formula	case	method	remark	result
gaseous COBr2	name: carbonyl bromide	binary-encounter-Bethe (BEB) theory on Hartree-Fock orbitals with an ωB97M-V threshold	this method missed its lab check	peak total electron-impact ionization cross section 9.88 Å²
gaseous AlF2(NH2)	name: amidodifluoroaluminium	binary-encounter-Bethe (BEB) theory on G0W0 levels//ωB97X-D3(BJ)	this method missed its lab check	peak total electron-impact ionization cross section 7.23 Å²
gaseous Ge(SiH3)4	name: tetrakis(silyl)germane	binary-encounter-Bethe (BEB) theory on Hartree-Fock orbitals with an ωB97M-V threshold	this method missed its lab check	peak total electron-impact ionization cross section 21.7 Å²
gaseous TaOBr2	name: dibromooxotantalum	binary-encounter-Bethe (BEB) theory on G0W0 levels//ωB97X-D3(BJ)	not checked against measurements	peak total electron-impact ionization cross section 14.1 Å²; electron energy at the peak of the ionization cross section 68 eV
gaseous Si(nPr)Cl3	name: trichloro(propyl)silane	binary-encounter-Bethe (BEB) theory on G0W0 levels//ωB97X-D3(BJ)	this method missed its lab check	peak total electron-impact ionization cross section 21.4 Å²
gaseous GaMe2(NEt2)	name: (diethylamido)dimethylgallium	binary-encounter-Bethe (BEB) theory on Hartree-Fock orbitals with an ωB97M-V threshold	this method missed its lab check	peak total electron-impact ionization cross section 22.0 Å²
gaseous GeH3(CF3)	name: (trifluoromethyl)germane	binary-encounter-Bethe (BEB) theory on Hartree-Fock orbitals with an ωB97M-V threshold	this method missed its lab check	peak total electron-impact ionization cross section 8.08 Å²
gaseous InMe(acac)	name: (acetylacetonato)(methyl)indium	binary-encounter-Bethe (BEB) theory on Hartree-Fock orbitals with an ωB97M-V threshold	this method missed its lab check	peak total electron-impact ionization cross section 20.6 Å²
gaseous SnMe3(Me-amd)	name: (N,N'-dimethylacetamidinato)trimethyltin	binary-encounter-Bethe (BEB) theory on G0W0 levels//ωB97X-D3(BJ)	this method missed its lab check	peak total electron-impact ionization cross section 30.5 Å²
gaseous Se(OH)2	name: dihydroxoselenium	binary-encounter-Bethe (BEB) theory on G0W0 levels//ωB97X-D3(BJ)	this method missed its lab check	peak total electron-impact ionization cross section 8.07 Å²
gaseous Si(vinyl)F	name: fluoro(vinyl)silicon	binary-encounter-Bethe (BEB) theory on Hartree-Fock orbitals with an ωB97M-V threshold	this method missed its lab check	peak total electron-impact ionization cross section 8.68 Å²
gaseous CrCpF	name: (cyclopentadienyl)fluorochromium	binary-encounter-Bethe (BEB) theory on Hartree-Fock orbitals with an ωB97M-V threshold	not checked against measurements	peak total electron-impact ionization cross section 14.3 Å²; electron energy at the peak of the ionization cross section 84 eV
gaseous RuH4	name: ruthenium tetrahydride	binary-encounter-Bethe (BEB) theory on G0W0 levels//ωB97X-D3(BJ)	not checked against measurements	peak total electron-impact ionization cross section 9.02 Å²; electron energy at the peak of the ionization cross section 68 eV
gaseous LaMeCl2	name: dichloro(methyl)lanthanum	binary-encounter-Bethe (BEB) theory on G0W0 levels//ωB97X-D3(BJ)	not checked against measurements	peak total electron-impact ionization cross section 16.7 Å²; electron energy at the peak of the ionization cross section 65 eV
gaseous CoCp(CO)(thf)	name: carbonyl(cyclopentadienyl)(tetrahydrofuran)cobalt	binary-encounter-Bethe (BEB) theory on G0W0 levels//ωB97X-D3(BJ)	not checked against measurements; a ground state's spin is unsure	peak total electron-impact ionization cross section 32.5 Å²; electron energy at the peak of the ionization cross section 82 eV
gaseous [Al(NMe2)3]2	name: tris(dimethylamido)aluminium dimer	binary-encounter-Bethe (BEB) theory on G0W0 levels//ωB97X-D3(BJ)	this method missed its lab check	peak total electron-impact ionization cross section 58.7 Å²
gaseous ZnMe(NMe2)	name: (dimethylamido)(methyl)zinc	binary-encounter-Bethe (BEB) theory on Hartree-Fock orbitals with an ωB97M-V threshold	this method missed its lab check	peak total electron-impact ionization cross section 13.9 Å²
gaseous CI4	name: tetraiodomethane	binary-encounter-Bethe (BEB) theory on Hartree-Fock orbitals with an ωB97M-V threshold	this method missed its lab check	peak total electron-impact ionization cross section 22.7 Å²
gaseous Sn(NMe2)2	name: bis(dimethylamido)tin	binary-encounter-Bethe (BEB) theory on Hartree-Fock orbitals with an ωB97M-V threshold	this method missed its lab check	peak total electron-impact ionization cross section 20.0 Å²
gaseous Rh(CO)3(NO)	name: tricarbonyl(nitrosyl)rhodium	binary-encounter-Bethe (BEB) theory on G0W0 levels//ωB97X-D3(BJ)	not checked against measurements	peak total electron-impact ionization cross section 18.0 Å²; electron energy at the peak of the ionization cross section 90 eV
gaseous XeF2	name: xenon difluoride	binary-encounter-Bethe (BEB) theory on Hartree-Fock orbitals with an ωB97M-V threshold	this method missed its lab check	peak total electron-impact ionization cross section 6.10 Å²
gaseous V(NtBu)F3	name: (tert-butylimido)trifluorovanadium	binary-encounter-Bethe (BEB) theory on Hartree-Fock orbitals with an ωB97M-V threshold	not checked against measurements; its ionization threshold is unsure	peak total electron-impact ionization cross section 16.6 Å²; electron energy at the peak of the ionization cross section 94 eV
gaseous Se(NH2)	name: amidoselenium	binary-encounter-Bethe (BEB) theory on Hartree-Fock orbitals with an ωB97M-V threshold	this method missed its lab check; its ionization threshold is unsure	peak total electron-impact ionization cross section 7.00 Å²
gaseous PMe3	name: trimethylphosphine	binary-encounter-Bethe (BEB) theory on G0W0 levels//ωB97X-D3(BJ)	this method missed its lab check	peak total electron-impact ionization cross section 13.8 Å²